Simulation summary

Crystal; Symmetry; Case; Method; Result
Y5Rh11Co4C4; P4/mmm, No. 123; -; GGA-PBE; "unit-cell parameter a 4.047 Å; length of lattice vector c 20.81 Å"
SnGe; P63mc, No. 186; -; GGA-PBE; "unit-cell parameter a 4.375 Å; length of lattice vector c 7.193 Å; crystallographic density Dx 5.329 g cm⁻³; mean nearest-neighbour distance 2.682 Å"
NaBiTe2; I41/amd, No. 141; -; r²SCAN; "unit-cell parameter a 6.313 Å; length of lattice vector c 13.03 Å; crystallographic density Dx 6.231 g cm⁻³; mean nearest-neighbour distance 3.139 Å; shortest Na–neighbor distance in the first coordination shell 3.159 Å; d_max from Na to its first coordination shell 3.384 Å"
WMoO6; Cmmm, No. 65; at 5 GPa; r²SCAN; "unit-cell parameter a 7.323 Å; b 12.69 Å; length of lattice vector c 7.549 Å; crystallographic density Dx 5.340 g cm⁻³; mean nearest-neighbour distance 1.886 Å; shortest O–neighbor distance in the first coordination shell 1.881 Å"